Simulation summary

When an F atom (bonded to Ge of the surface; one of 2 alike) of the adsorbed product of the step WF5* → WF4* + F* (earlier: WF6 dissociates at its bond to F) on bare Ge(100), with buckled dimers (p(2×2)) (coverage 0.78 per nm²) is calculated with r2SCAN on r2SCAN+rVV10 geometries (remark: the product may have lower forms; less sure, as electrons probably drifted into a level that the hole pulls down), the F Bader charge (core-hole state, incl. hole charge) is 0.00 e and the change in adsorbate Bader electron population from the ground state to the core-hole state (overestimates electron transfer) is 0.20.